With HLE17, we obtain for Ba3In2As4 in C2/c a direction-averaged hole mass m_h (harmonic mean) of 0.429 m_0.

Calculations on Li4HF3 in Pm-3m with r2SCAN yield a direction-averaged hole mass m_h (harmonic mean) of 2.107 m_0.

With LDA, we obtain for Rb2AuCuSe2 (rubidium gold copper selenide) in C2/m a direction-averaged hole mass m_h (harmonic mean) of 0.398 m_0, an isotropic shear modulus μ (Hill approximation) of 6.70 GPa, a Hill-averaged Young's modulus of 18.39 GPa, a ν_VRH of 0.372 and an aggregate compressional wave velocity V_P of 2.508 km s⁻¹.

With HSE06, we obtain for Al3GaP3Sb in Pmm2 (remark: doubtful) a direction-averaged hole mass m_h (harmonic mean) of 0.361 m_0.